Q: What does DFT-PBEsol give for Ni substituting for Fe in Y2FeIr4P3 (P-4m2) (1 in 4)?
A: The density of states within about 0.4 eV of the Fermi level is 0.388 states/eV per atom, the spin polarisation near the Fermi level is 4.52 %, the net spin moment of the cell is 7.689 μB and the largest spin moment on one atom is 2.342 μB.

Task: estimate the DFT-PBEsol result for SrPtGa (P-6m2).
Answer: lowest optical phonon at the zone centre (negative if imaginary) 84.49 cm⁻¹

Task: estimate the DFT (r2SCAN) result for a vanadium atom occupying a germanium lattice site in Ag$_{2}$In$_{2}$GeSe$_{6}$ (Cc, No. 9) (site fraction 1/4).
Answer: net spin moment of the cell 1 μB and largest spin moment on one atom 1.049 μB

Measurements on undoped Cu2CdSiS4 (orthorhombic, Pmn21) find a band gap of 2.45 eV.
Q: What does revPBE0 give for a vanadium atom occupying a silicon lattice site in wurtz-stannite Cu$_{2}$CdSiS$_{4}$ (site fraction 1/4) (remark: doubtful)?
A: The calculated widest gap near the Fermi level is 1.971 eV.

Task: estimate the SCAN+rVV10 result for a neutral missing hydrogen atom in Y$_{2}$SSeH$_{2}$ (P-3m1, No. 164) (54-atom host supercell, chemical potentials taken from the elemental phases) (remark: doubtful: it includes the strain energy of another functional's geometry).
Answer: formation energy 1.09 eV

Task: estimate the rev-vdW-DF2 result for a neutral selenium antisite on the platinum site in tin platinum selenide SnPtSe$_{4}$ (P-3m1, No. 164) (24-atom supercell).
Answer: density of states within about 0.4 eV of the Fermi level 0.251 states/eV per atom

Task: estimate the DFT (r2SCAN) result for a tellurium atom occupying a vanadium lattice site in magnesium vanadium oxide MgV$_{2}$O$_{4}$ (I4$_{1}$/amd, No. 141) (site fraction 1/8) (remark: doubtful: the cells may differ in a second way, such as a distortion that only some of them made, so their differences needn't come from the stated change).
Answer: density of states within about 0.4 eV of the Fermi level 0.304 states/eV per atom

Task: estimate the HISS result for Co2Al3 (I4/mmm).
Answer: calculated band gap 0.00 eV

Task: estimate the AM05 result for SrCaAuAsO$_{6}$ (Cm, No. 8).
Answer: calculated band gap 1.66 eV

Task: estimate the MACE-MPA-0 (machine-learned potential) result for the scandium indium aluminum nitride Sc$_{2}$InAl$_{2}$N$_{5}$ (Imm2, No. 44).
Answer: volume 10.6 Å³/atom

Q: What does DFT-PBEsol give for a neutral copper antisite on the gold site in intermetallic Pt$_{2}$AuCu$_{9}$ (P4/mmm, No. 123) (48-atom host supercell, chemical potentials taken from the elemental phases)?
A: The formation energy is 0.35 eV.

Task: estimate the hybrid DFT (HSE06) result for intermetallic Ca$_{5}$Ag (C2/m, No. 12).
Answer: calculated band gap 0.00 eV

Q: What does hybrid DFT (HSE06) give for the barium bismuth oxide Ba$_{6}$Bi$_{3}$O$_{2}$ (I4/mmm, No. 139)?
A: The density of states within about 0.4 eV of the Fermi level is 0.571 states/eV per atom.

Task: estimate the DFT (r2SCAN) result for the barium germanide BaGe$_{6}$ (P2$_{1}$/m, No. 11).
Answer: lattice constant a 4.770 Å, lattice constant b 12.52 Å and lattice constant c 5.911 Å

Task: estimate the PBEsol+DMFT result for a slab cut parallel to the (0001) plane of Co (≈10 Å thick, Co → Ir substitution at the outermost Co sites).
Answer: calculated band gap 0.00 eV

Task: estimate the rVV10 result for a sulfur atom occupying a tellurium lattice site in SbTeBr (P3m1, No. 156) (site fraction 1/9).
Answer: substitution energy -0.20 eV

Task: estimate the v2-sregTM result for a neutral Al vacancy (next to 4 P) in In2Al2P3As (Cm) (32-atom cell).
Answer: calculated widest gap near the Fermi level 1.416 eV and calculated gap between filled and empty levels 0.000 eV

Q: What does GFN1-xTB (tight binding) give for a neutral selenium antisite on the sulfur site (site 2 of 7) in TaW$_{3}$S$_{7}$Se (Pm, No. 6) (24-atom supercell)?
A: The density of states within about 0.4 eV of the Fermi level is 0.409 states/eV per atom.

Task: estimate the DFT (r2SCAN) result for the (10-10) intermetallic BaPd$_{2}$Ga surface (P6$_{3}$/mmc, No. 194) (7.6 Å thin film) (remark: doubtful).
Answer: density of states within about 0.2 eV of the Fermi level 0.629 states/eV per atom

Q: What does DFT (r2SCAN) give for N substituting for O in CaCoC2O6 (R-3) (1 in 24)?
A: The net spin moment of the cell is 13 μB and the largest spin moment on one atom is 2.787 μB.

Q: What does DFT (r2SCAN) give for intermetallic Fe$_{2}$Co$_{8}$Ni$_{5}$Pd (Cm, No. 8)?
A: The mean distance from Pd to its 12 nearest neighbours is 2.532 Å and the mean distance from Ni to its 12 nearest neighbours is 2.508 Å.

Q: What does hybrid DFT (HSE06) give for a thallium atom occupying a tin lattice site (2-fold site) in Sn$_{2}$InSbSe$_{5}$ (P2$_{1}$, No. 4) (site fraction 1/8)?
A: The calculated widest gap near the Fermi level is 1.121 eV and the calculated gap between filled and empty levels is 0.000 eV.

Q: What does hybrid DFT (HSE06) give for C substituting for S in rock-salt ScS (Fm-3m) (1 in 16)?
A: The density of states within about 0.4 eV of the Fermi level is 0.438 states/eV per atom.

Task: estimate the DFT-PBEsol result for a neutral missing lithium atom (site 2 of 2) in cesium lithium zirconium selenide Cs$_{2}$Li$_{2}$ZrSe$_{4}$ (C222, No. 21) (36-atom host supercell, chemical potentials taken from the elemental phases).
Answer: formation energy 3.06 eV

Task: estimate the PET-MAD-S 1.6 (machine-learned potential) result for WPt2Cu (P4/mmm).
Answer: lowest optical phonon at the zone centre (negative if imaginary) 96.37 cm⁻¹

Task: estimate the HSE12 result for Ni substituting for Cu in BaCu2Al3 (Cmcm) (1 in 8).
Answer: density of states within about 0.4 eV of the Fermi level 0.226 states/eV per atom

Task: estimate the DFT (LDA) result for Al substituting for Cd in Mg2CdZnSe4 (P3m1) (1 in 4).
Answer: calculated widest gap near the Fermi level 1.206 eV and calculated gap between filled and empty levels 0.000 eV

Task: estimate the DFT (r2SCAN) result for HfZrPt$_{2}$GaBi (I-4, No. 82).
Answer: formation energy -0.96 eV/atom

Task: estimate the hybrid DFT (HSE06) result for LaAlGeO5 (C2/c, #15).
Answer: lattice constant a 6.683 Å, lattice constant b 8.892 Å, lattice constant c 6.902 Å, density 5.529 g/cm³, mean distance to the nearest neighbour 1.839 Å and β of the conventional cell 111.1 °

Q: What does DFT-PBEsol give for the (110) intermetallic HfPdCu surface (P4/mmm, No. 123) (9.5 Å thin film)?
A: The surface energy is 1.75 J/m2.

Task: estimate the DFT (r2SCAN) result for a neutral Pt-on-Si antisite (site 1 of 3) in Y2PtNi3Si4 (P-4m2) (30-atom cell).
Answer: mean outward shift of the defect site's first shell of neighbours 0.156 Å and largest shift of a host atom 0.158 Å

Task: estimate the hybrid DFT (HSE06) result for Al substituting for Si (site 1 of 2) in SnSiGe2 (P-4m2) (1 in 8).
Answer: calculated widest gap near the Fermi level 0.471 eV and calculated gap between filled and empty levels 0.000 eV